Relaxed structures from a DFT study of the Se vacancy at the perfect screw dislocation in ZnSe (F-43m)

They can include metastable forms and reference structures, such as a clean host or a free molecule. Learned potentials proposed many of the starting structures, and made any amorphous part.

The defect in the dipole's cell (Se287Zn288, charge -2), relaxed in r2SCAN:
575
Lattice="21.2817 -19.6264 2.0022 20.5827 19.6264 -2.0039 0 0 16.0278" pbc="T T T"
Zn 30.06 10.21 -0.95
Se 13.783 9.35 -0.82
Zn 13.804 6.897 -0.699
Se 27.736 9.415 -0.745
Zn 16.104 10.16 -0.657
Se 16.099 12.606 -0.664
Se 20.756 9.391 -0.567
Zn 23.07 10.225 -0.593
Zn 25.375 13.51 -0.625
Se 18.459 6.095 -0.526
Se 25.434 6.157 -0.546
Zn 20.771 6.934 -0.492
Se 23.06 12.684 -0.547
Zn 18.402 13.448 -0.546
Zn 25.482 3.7 -0.377
Se 18.388 15.897 -0.411
Zn 20.679 16.745 -0.365
Se 23.172 2.868 -0.276
Zn 18.494 3.64 -0.341
Se 20.591 19.194 -0.101
Se 21.006 -0.424 0.059
Se 27.841 -0.39 0.115
Zn 16.352 0.351 0.054
Zn 23.315 0.425 0.054
Se 14.086 -0.508 0.155
Zn 21.056 -2.873 0.319
Se 5.652 2.919 0.312
Se 25.726 -3.637 0.413
Zn 14.108 -2.931 0.537
Zn 28.076 -2.846 0.521
Zn 35.884 3.573 0.463
Zn 7.923 3.8 0.588
Se 33.603 2.72 0.679
Se 7.958 6.226 0.714
Se 30.396 -6.931 0.794
Zn 11.802 -6.18 0.912
Se 11.801 -3.737 0.934
Zn 31.241 6.916 0.933
Se 32.745 -3.747 1.025
Se 10.289 9.398 0.951
Se 31.227 9.383 1.024
Zn 32.735 -6.173 1.055
Zn 10.305 6.948 1.055
Se 9.467 -6.951 1.165
Zn 12.621 10.18 1.162
Se 12.677 2.734 1.317
Se 14.963 6.064 1.346
Se 28.91 6.168 1.268
Zn 26.566 10.243 1.273
Zn 14.929 13.419 1.333
Zn 7.097 -2.859 1.433
Zn 35.046 -2.942 1.41
Se 17.271 9.346 1.366
Se 24.246 9.425 1.401
Zn 19.583 10.186 1.435
Se 26.558 12.708 1.351
Se 4.769 -3.651 1.54
Zn 14.984 3.595 1.528
Zn 28.925 3.714 1.463
Se 21.947 6.133 1.52
Zn 17.282 6.891 1.459
Zn 24.26 6.965 1.454
Se 19.574 12.641 1.459
Zn 21.881 13.48 1.472
Se 21.857 15.937 1.62
Se 19.683 2.831 1.692
Se 26.622 2.901 1.666
Zn 21.987 3.678 1.7
Se 35.066 -0.529 1.806
Se 6.879 -0.379 1.828
Zn 37.306 0.349 1.907
Zn 2.282 0.431 1.913
Zn 19.812 0.387 2.024
Se 17.526 -0.469 2.077
Se 24.475 -0.383 2.103
Zn 12.793 0.292 2.064
Zn 26.787 0.482 2.136
Se 20.008 -16.797 2.272
Zn 22.293 -15.938 2.264
Se 22.229 -3.679 2.343
Zn 8.984 0.635 2.258
Zn 4.474 3.744 2.33
Se 22.28 -13.488 2.445
Zn 17.576 -2.916 2.358
Zn 24.543 -2.832 2.385
Se 37.123 2.778 2.403
Zn 17.615 -12.741 2.519
Zn 24.579 -12.633 2.504
Zn 19.929 -9.435 2.535
Se 19.934 -6.98 2.508
Zn 22.243 -6.13 2.491
Se 15.279 -3.762 2.531
Se 15.314 -13.579 2.643
Se 17.624 -10.281 2.609
Se 24.587 -10.185 2.558
Se 26.905 -6.893 2.605
Zn 15.285 -6.209 2.636
Se 29.247 -3.622 2.597
Se 9.135 3.01 2.619
Zn 26.899 -9.338 2.681
Se 31.678 -0.432 2.725
Zn 12.972 -9.467 2.817
Zn 29.236 -6.068 2.759
Zn 32.397 3.589 2.814
Se 12.969 -7.012 2.885
Se 32.406 6.067 2.887
Zn 10.65 -2.857 2.966
Zn 31.602 -2.817 2.979
Se 33.893 -7.005 3.099
Se 11.472 6.099 3.111
Zn 30.058 10.221 3.06
Zn 8.301 -6.106 3.205
Se 10.78 -0.454 3.213
Zn 11.523 3.639 3.224
Se 13.774 9.366 3.211
Zn 13.801 6.909 3.318
Zn 27.733 6.99 3.277
Se 27.727 9.447 3.264
Se 36.205 -3.771 3.434
Se 8.305 -3.636 3.376
Se 30.1 2.845 3.428
Se 20.762 9.385 3.44
Zn 16.102 10.159 3.356
Zn 23.075 10.22 3.414
Se 16.093 12.605 3.353
Zn 25.379 13.507 3.38
Se 18.465 6.09 3.483
Se 25.419 6.169 3.462
Zn 20.777 6.928 3.517
Se 23.065 12.68 3.459
Zn 18.398 13.446 3.467
Zn 3.576 -2.853 3.579
Zn 38.49 -2.92 3.608
Se 16.196 2.785 3.584
Se 18.378 15.894 3.604
Zn 20.669 16.743 3.646
Se 23.145 2.869 3.727
Zn 18.5 3.634 3.669
Zn 25.447 3.716 3.658
Zn 33.719 0.283 3.817
Se 38.444 -0.478 3.903
Se 3.446 -0.398 3.89
Zn 40.71 0.385 3.945
Zn 5.702 0.499 3.884
Se 20.578 19.19 3.931
Zn 23.253 0.424 4.049
Se 20.964 -0.433 4.056
Zn 16.358 0.348 4.061
Se 23.477 -16.753 4.247
Se 14.09 -0.507 4.162
Se 27.947 -0.359 4.192
Zn 18.821 -15.99 4.315
Zn 21.048 -2.88 4.327
Se 5.652 2.923 4.324
Se 18.744 -3.729 4.373
Se 25.711 -3.638 4.422
Zn 30.266 0.431 4.402
Se 18.806 -13.535 4.501
Se 25.757 -13.44 4.509
Zn 21.104 -12.686 4.462
Se 21.106 -10.233 4.534
Se 23.415 -6.932 4.508
Zn 18.76 -6.18 4.51
Zn 14.11 -2.93 4.543
Zn 28.038 -2.81 4.544
Zn 35.884 3.565 4.463
Zn 16.45 -9.476 4.628
Zn 23.413 -9.382 4.556
Se 16.453 -7.021 4.63
Zn 25.73 -6.086 4.586
Zn 7.923 3.808 4.598
Zn 14.14 -12.76 4.681
Zn 28.059 -12.595 4.699
Se 28.067 -10.156 4.706
Se 33.608 2.706 4.691
Se 7.96 6.236 4.724
Se 14.137 -10.295 4.794
Se 30.39 -6.93 4.805
Zn 30.4 -9.374 4.919
Zn 11.804 -6.176 4.919
Se 11.802 -3.734 4.941
Zn 31.23 6.917 4.93
Se 32.719 -3.722 5.023
Se 10.287 9.419 4.964
Se 31.225 9.385 5.027
Zn 32.721 -6.152 5.069
Zn 10.307 6.965 5.065
Se 9.467 -6.942 5.172
Zn 12.605 10.239 5.182
Se 12.679 2.733 5.324
Se 28.897 6.19 5.258
Zn 26.563 10.251 5.292
Zn 14.914 13.429 5.342
Zn 7.1 -2.86 5.439
Zn 35.019 -2.938 5.425
Zn 28.919 3.739 5.41
Se 14.968 6.06 5.35
Se 17.276 9.346 5.373
Se 24.246 9.425 5.413
Zn 19.587 10.184 5.441
Se 26.558 12.713 5.362
Se 4.773 -3.654 5.546
Zn 14.987 3.591 5.533
Se 21.948 6.13 5.533
Zn 17.286 6.891 5.467
Zn 24.261 6.965 5.475
Se 19.58 12.638 5.464
Zn 21.886 13.478 5.476
Se 21.86 15.933 5.623
Se 19.685 2.828 5.706
Se 26.604 2.903 5.658
Zn 21.99 3.674 5.722
Se 34.976 -0.518 5.756
Se 6.884 -0.378 5.833
Zn 37.236 0.336 5.926
Zn 2.27 0.431 5.931
Zn 19.817 0.385 6.046
Se 17.528 -0.47 6.089
Se 24.389 -0.397 6.083
Zn 12.795 0.292 6.071
Zn 26.679 0.462 6.092
Se 20.015 -16.798 6.288
Zn 22.298 -15.937 6.275
Zn 8.988 0.638 6.263
Zn 4.471 3.749 6.341
Se 22.216 -3.687 6.352
Zn 17.575 -2.917 6.368
Zn 24.53 -2.837 6.399
Se 37.107 2.772 6.412
Se 22.284 -13.488 6.455
Zn 17.614 -12.744 6.526
Zn 24.582 -12.632 6.513
Zn 19.928 -9.438 6.543
Se 19.93 -6.984 6.516
Zn 22.239 -6.135 6.501
Se 15.278 -3.762 6.539
Se 15.314 -13.585 6.649
Se 17.622 -10.284 6.617
Se 24.588 -10.184 6.567
Se 26.899 -6.893 6.614
Zn 15.284 -6.208 6.644
Se 29.208 -3.621 6.599
Se 31.492 -0.346 6.621
Se 9.138 3.013 6.625
Zn 26.899 -9.335 6.689
Zn 12.97 -9.465 6.825
Zn 29.225 -6.058 6.767
Zn 32.332 3.608 6.818
Se 12.968 -7.01 6.893
Zn 31.534 -2.762 6.937
Se 32.4 6.082 6.885
Zn 10.651 -2.855 6.973
Se 33.856 -6.933 7.141
Se 11.475 6.102 7.114
Zn 30.059 10.215 7.069
Zn 8.303 -6.104 7.215
Se 10.781 -0.453 7.221
Zn 11.525 3.642 7.229
Se 13.784 9.364 7.196
Zn 13.804 6.909 7.317
Zn 27.742 6.978 7.291
Se 27.729 9.44 7.276
Se 36.183 -3.765 7.436
Se 8.307 -3.635 7.383
Se 30.052 2.855 7.354
Se 20.763 9.386 7.449
Zn 16.106 10.171 7.36
Zn 23.075 10.223 7.424
Se 16.096 12.617 7.353
Zn 25.379 13.51 7.39
Se 18.465 6.09 7.491
Se 25.426 6.16 7.475
Zn 20.777 6.93 7.526
Se 23.066 12.682 7.468
Zn 18.401 13.45 7.467
Zn 3.579 -2.855 7.584
Zn 38.465 -2.911 7.616
Se 16.195 2.784 7.591
Se 18.378 15.896 7.6
Zn 20.669 16.74 7.646
Se 23.161 2.868 7.746
Zn 18.499 3.635 7.678
Zn 25.476 3.698 7.676
Zn 33.66 0.3 7.769
Se 38.367 -0.478 7.931
Se 3.453 -0.401 7.894
Zn 5.707 0.499 7.888
Se 20.578 19.188 7.916
Zn 40.644 0.377 7.961
Se 20.98 -0.429 8.078
Se 27.79 -0.386 8.101
Zn 16.356 0.347 8.07
Zn 23.282 0.423 8.088
Se 14.089 -0.509 8.17
Se 23.473 -16.752 8.262
Zn 18.808 -15.998 8.325
Zn 21.047 -2.877 8.337
Se 5.654 2.923 8.33
Se 18.744 -3.728 8.382
Se 25.702 -3.648 8.431
Se 18.802 -13.541 8.507
Se 25.76 -13.433 8.52
Zn 21.1 -12.69 8.47
Se 21.106 -10.237 8.542
Se 23.413 -6.938 8.517
Zn 18.76 -6.179 8.519
Zn 30.124 0.39 8.479
Zn 35.855 3.564 8.467
Zn 16.449 -9.476 8.636
Zn 23.412 -9.385 8.565
Se 16.454 -7.021 8.638
Zn 25.726 -6.084 8.6
Zn 14.11 -2.932 8.552
Zn 28.031 -2.788 8.57
Zn 7.924 3.81 8.603
Zn 14.137 -12.761 8.685
Zn 28.062 -12.579 8.709
Se 28.076 -10.137 8.715
Se 33.574 2.719 8.672
Se 7.962 6.237 8.729
Se 14.137 -10.294 8.8
Se 30.389 -6.881 8.817
Zn 30.406 -9.332 8.931
Zn 11.804 -6.178 8.928
Se 11.802 -3.735 8.949
Zn 31.236 6.907 8.94
Se 10.293 9.421 8.961
Se 31.228 9.378 9.037
Zn 32.671 -5.963 9.092
Se 32.614 -3.495 9.086
Zn 10.308 6.967 9.067
Se 9.468 -6.946 9.181
Zn 12.614 10.237 9.155
Se 12.68 2.733 9.33
Se 28.91 6.167 9.268
Zn 26.564 10.25 9.299
Zn 14.917 13.476 9.333
Zn 7.101 -2.859 9.446
Zn 34.985 -2.85 9.381
Zn 28.973 3.701 9.383
Se 14.969 6.061 9.352
Se 17.276 9.349 9.376
Se 24.247 9.427 9.421
Zn 19.587 10.187 9.447
Se 26.558 12.713 9.371
Zn 14.987 3.592 9.54
Se 21.949 6.132 9.54
Zn 17.285 6.893 9.472
Zn 24.262 6.967 9.476
Se 19.579 12.641 9.468
Zn 21.885 13.479 9.483
Se 4.775 -3.652 9.553
Se 21.861 15.934 9.626
Se 19.685 2.83 9.714
Se 26.648 2.88 9.671
Zn 21.99 3.677 9.726
Se 34.748 -0.505 9.799
Se 6.887 -0.378 9.839
Zn 37.019 0.306 9.925
Zn 2.269 0.429 9.928
Se 17.525 -0.471 10.097
Se 24.45 -0.384 10.121
Zn 12.796 0.292 10.079
Zn 19.81 0.387 10.052
Zn 26.795 0.417 10.152
Se 19.991 -16.804 10.304
Zn 22.279 -15.941 10.286
Zn 8.992 0.637 10.267
Zn 4.47 3.746 10.345
Se 22.219 -3.683 10.36
Zn 17.574 -2.918 10.376
Zn 24.532 -2.826 10.399
Se 37.05 2.755 10.427
Se 22.281 -13.488 10.464
Zn 17.609 -12.749 10.532
Zn 24.58 -12.623 10.521
Zn 19.927 -9.439 10.55
Se 19.932 -6.984 10.524
Zn 22.241 -6.132 10.507
Se 15.278 -3.763 10.547
Se 17.622 -10.287 10.624
Se 24.601 -10.172 10.574
Se 26.941 -6.852 10.619
Se 29.335 -3.485 10.588
Se 9.138 3.012 10.629
Se 15.308 -13.585 10.653
Zn 26.914 -9.301 10.696
Zn 15.284 -6.21 10.652
Zn 12.971 -9.47 10.833
Zn 29.265 -5.932 10.772
Zn 30.581 0.242 10.799
Zn 32.405 3.586 10.821
Se 12.969 -7.014 10.901
Se 32.413 6.064 10.896
Zn 10.652 -2.856 10.981
Se 33.88 -6.941 11.071
Zn 31.702 -2.14 11.085
Se 11.475 6.101 11.117
Zn 30.061 10.215 11.073
Zn 8.303 -6.105 11.222
Se 10.783 -0.453 11.228
Zn 11.524 3.642 11.234
Se 13.781 9.366 11.187
Se 30.133 2.79 11.327
Zn 13.803 6.911 11.316
Zn 27.746 6.977 11.282
Se 27.731 9.437 11.281
Se 16.094 12.623 11.343
Se 36.174 -3.72 11.418
Se 8.307 -3.635 11.391
Zn 16.101 10.175 11.357
Zn 23.074 10.223 11.431
Zn 25.378 13.508 11.399
Se 18.465 6.092 11.498
Se 25.428 6.164 11.476
Zn 20.777 6.932 11.532
Se 20.761 9.389 11.456
Se 23.064 12.682 11.476
Zn 18.398 13.455 11.469
Zn 3.58 -2.856 11.59
Zn 38.461 -2.908 11.609
Se 16.197 2.785 11.598
Zn 25.477 3.704 11.638
Se 18.381 15.904 11.594
Zn 20.674 16.745 11.647
Se 23.163 2.872 11.747
Zn 18.5 3.637 11.685
Se 38.374 -0.465 11.858
Se 3.453 -0.401 11.894
Zn 40.652 0.38 11.934
Zn 5.707 0.497 11.891
Se 20.58 19.194 11.903
Se 20.973 -0.43 12.083
Se 28.122 -0.302 12.121
Zn 16.359 0.348 12.08
Zn 23.267 0.424 12.072
Se 14.091 -0.508 12.179
Se 23.472 -16.755 12.263
Zn 18.758 -16.018 12.336
Zn 21.049 -2.877 12.343
Se 5.653 2.92 12.333
Se 18.746 -3.728 12.39
Se 25.733 -3.624 12.428
Se 18.786 -13.554 12.515
Se 25.758 -13.437 12.524
Zn 21.086 -12.696 12.476
Se 21.105 -10.24 12.548
Se 23.425 -6.929 12.52
Zn 18.76 -6.18 12.525
Zn 28.042 -2.718 12.474
Zn 32.731 -0.103 12.456
Zn 35.786 3.488 12.491
Zn 16.45 -9.479 12.643
Zn 23.412 -9.38 12.567
Se 16.454 -7.024 12.645
Zn 25.742 -6.07 12.591
Zn 14.11 -2.931 12.559
Zn 7.923 3.804 12.608
Zn 14.143 -12.766 12.698
Zn 28.06 -12.584 12.712
Se 28.074 -10.143 12.719
Se 33.497 2.614 12.742
Se 7.959 6.231 12.733
Se 14.139 -10.3 12.809
Se 30.402 -6.898 12.805
Zn 30.404 -9.345 12.926
Zn 11.803 -6.178 12.933
Zn 31.245 6.903 12.939
Se 11.802 -3.736 12.956
Se 32.747 -3.67 12.997
Se 10.29 9.409 12.964
Se 31.227 9.375 13.041
Zn 32.73 -6.101 13.055
Zn 10.306 6.957 13.072
Se 9.468 -6.947 13.188
Zn 12.62 10.197 13.169
Se 12.678 2.732 13.335
Zn 28.961 3.668 13.306
Se 28.918 6.142 13.251
Zn 26.567 10.243 13.306
Zn 14.929 13.428 13.345
Se 14.965 6.062 13.356
Se 17.27 9.352 13.378
Se 24.247 9.424 13.428
Se 26.558 12.707 13.379
Zn 7.099 -2.861 13.453
Zn 35.031 -2.899 13.459
Zn 14.984 3.594 13.544
Se 21.95 6.133 13.547
Zn 17.281 6.896 13.475
Zn 24.265 6.963 13.48
Zn 19.582 10.19 13.452
Se 19.574 12.645 13.473
Zn 21.881 13.482 13.489
Se 4.772 -3.654 13.561
Se 21.857 15.938 13.633
Se 19.689 2.832 13.721
Se 26.64 2.893 13.656
Zn 21.995 3.678 13.728
Se 34.956 -0.486 13.765
Se 6.883 -0.38 13.845
Zn 37.22 0.343 13.899
Zn 2.273 0.429 13.927
Zn 26.771 0.44 13.98
Se 17.533 -0.467 14.107
Se 24.46 -0.39 14.093
Zn 12.792 0.291 14.083
Zn 19.821 0.389 14.064
Se 19.991 -16.803 14.297
Zn 22.278 -15.944 14.285
Zn 8.987 0.634 14.274
Zn 4.47 3.743 14.349
Se 22.231 -3.682 14.364
Zn 17.576 -2.914 14.383
Zn 24.547 -2.834 14.396
Se 37.091 2.772 14.425
Se 22.276 -13.492 14.467
Zn 17.585 -12.77 14.539
Zn 24.575 -12.633 14.525
Se 19.934 -6.988 14.528
Zn 22.243 -6.134 14.509
Se 17.616 -10.301 14.629
Se 24.587 -10.185 14.579
Zn 19.921 -9.445 14.554
Se 26.909 -6.889 14.624
Se 15.28 -3.762 14.554
Se 29.242 -3.615 14.583
Se 9.136 3.008 14.636
Se 15.286 -13.632 14.666
Zn 26.899 -9.334 14.701
Zn 15.284 -6.209 14.658
Zn 12.97 -9.469 14.838
Zn 29.239 -6.057 14.773
Zn 32.469 3.614 14.766
Se 12.969 -7.013 14.907
Se 31.773 -0.491 14.906
Se 32.405 6.086 14.914
Zn 10.65 -2.857 14.987
Zn 31.598 -2.921 14.997
Se 33.894 -6.987 15.094
Se 11.473 6.095 15.125
Zn 8.301 -6.106 15.229
Se 10.78 -0.455 15.234
Zn 11.523 3.637 15.241
Zn 27.759 6.946 15.283
Se 36.222 -3.764 15.448
Se 8.304 -3.637 15.398
Se 30.088 3.017 15.394
Zn 3.577 -2.854 15.597
Zn 38.501 -2.912 15.621
Se 16.191 2.789 15.604
Zn 29.914 0.662 15.696
Se 38.434 -0.469 15.881
Se 3.448 -0.399 15.9
Zn 33.858 0.305 15.909
Zn 40.703 0.387 15.944
Zn 5.704 0.496 15.899
Se 23.472 -16.755 16.264
Zn 18.793 -15.998 16.333
Se 18.753 -3.725 16.394
Se 18.794 -13.541 16.52
Se 25.755 -13.441 16.529
Zn 21.093 -12.69 16.48
Se 23.417 -6.933 16.528
Zn 18.764 -6.177 16.529
Se 21.103 -10.236 16.554
Zn 16.452 -9.476 16.646
Zn 23.41 -9.384 16.575
Se 16.457 -7.02 16.65
Zn 25.732 -6.085 16.603
Zn 14.142 -12.759 16.695
Zn 28.058 -12.596 16.719
Se 28.068 -10.156 16.726
Se 14.141 -10.294 16.814
Zn 30.402 -9.377 16.937
